Q: What does DFT (r2SCAN) give for GaSb (F-43m) with Se on 3.12% of the Sb sites (5.5×10²⁰ cm⁻³) (periodic array of neutral dopants, at the undoped r2SCAN+rVV10 lattice, site symmetry -43m) (remark: not checked against measurements)?
A: The mean nearest-neighbour distance of selenium is 2.612 Å, the displacement of the Se atom from its ideal lattice site is 0.00 Å and the average nearest-neighbor distance of the replaced atom in the undoped crystal is 2.643 Å.